Task: estimate the RPBE//rev-vdW-DF2 result for the reaction CN* → C* + N* on Al-terminated D023-ZrAl3(110) (remark: not checked against measurements).
Answer: reaction energy (each species adsorbed separately) -0.07 eV

Task: estimate the rev-vdW-DF2 on r2SCAN+rVV10 geometries result for lone zirconium atom on a free-standing one-layer 1T-HfS2 membrane with one missing S atom in the top face (remark: the same calculation in r2SCAN+rVV10 missed its lab check; may not be converged).
Answer: energy relative to the free atom (at the transition state for passing through) -3.41 eV and energy relative to an adatom on the pristine sheet (at the transition state for passing through) 1.98 eV

Task: estimate the HSE06 hybrid DFT result for F(O) in hexagonal germanium oxide (net spin 1 μB at charge 0 and 0 μB at charge -1, in a metastable form at charge 0) (remark: one charge is never the lowest (negative U); it has rearranged away from the named sites; such energies were too low in their lab check).
Answer: vertical photoionization energy (electron release from charge -1) 4.09 eV and vertical emission energy if radiative (hole capture at charge -1) 1.49 eV

Task: estimate the r2SCAN+rVV10 result for a single iron adatom at the B-type step edge, with its triangular microfacet, on platinum (111) (remark: this method missed its lab check on barriers; the slab's magnetism may be an artefact).
Answer: hopping barrier on the upper terrace 0.253 eV, hopping barrier along the step's foot 0.435 eV, barrier for descending the step by a hop, from its upper edge 0.671 eV, Ehrlich-Schwoebel barrier by a hop (descent saddle less terrace saddle) 0.507 eV, barrier for descending the step by exchange, from its upper edge 0.396 eV and Ehrlich-Schwoebel barrier by exchange (descent saddle less terrace saddle) 0.233 eV

Task: estimate the DFT (PBEsol) result for the band of the bend of OH bonded to Ga (the lower in wavenumber of 2 such; one mode per cell) at the reacting site after the step O-H* + AlMe3 → O-AlMe2* + CH4 on a-InGaZnO4 with 6.9 surface OH sites per nm² (1.2 nm² cell) (remark: such values missed their lab check in r2SCAN+rVV10; one small patch, and a learned potential made the glass; the product may have lower forms).
Answer: harmonic wavenumber 848 cm-1

Task: estimate the r2SCAN meta-GGA result for Ga on Al's site next to Ge on Al's site in wurtzite AlN [P63mc] (charge +1) (remark: such values missed their lab check, which had only other elements).
Answer: initial-state Al 2p binding-energy shift from the perfect crystal (one atom 3.5 Å from the defect's centre) 0.56 eV, initial-state Al 2p binding-energy shift from the perfect crystal (one atom 3.9 Å from the defect's centre) 0.33 eV, initial-state Al 2p binding-energy shift from the perfect crystal (mean over 2 atoms 4.1 Å from the defect's centre) 0.31 eV, initial-state Al 2p binding-energy shift from the perfect crystal (mean over 2 atoms 4.4 Å from the defect's centre) 0.30 eV and initial-state Al 2p binding-energy shift from the perfect crystal (one atom 4.5 Å from the defect's centre) 0.52 eV

Task: estimate the DLPNO-CCSD(T)/CBS//B3LYP-D4 plus ωB97M-V/SMD solvation result for the aqueous-phase reaction between H2O and Si(OH)3(Si(SiH3)3) producing Si(OH)4 and SiH(SiH3)3 (undissociated molecules at 1 mol/L in pure water, no explicit solvent) (remark: checked against only a few measurements).
Answer: Gibbs energy of reaction at 25 °C -110.8 kJ/mol

Task: estimate the rev-vdW-DF2 result for the C54-TiSi2(111) surface step SiH2Cl2(a) → SiH2Cl(a) + Cl(a) (Si-terminated, 10.3 CH3/nm² preadsorbed) (1.36 nm² cell) (remark: this method missed its lab check on clean surfaces' barriers; the layer has a lower arrangement that the search missed; the surface itself rearranges; the layer rearranges into a lower form than its reference; may include a further rebuilding of the surface; the barrier may be too low, as DFT didn't follow the whole path).
Answer: energy of the transition state relative to the gas-phase reactant 1.93 eV